Calculated properties

[DD-r²SCANH with spin-orbit coupling] Al3GaN4 (space group Cm): energy by which the lowest direct gap exceeds the band gap with the DD-r2SCANH functional = 0.00 eV
[r²SCAN+rVV10] Al2S3 (space group P321), (0001)-oriented surface: surface energy σ = 0.1 J m-2
[r²SCAN+rVV10] IPtSb (space group P2_1/m), (101)-oriented surface: surface energy σ = 0.3 J m-2
[r²SCAN+rVV10] HfW3Cl10 (space group R-3): net magnetic moment μ = 0.0 Bohr magnetons per atom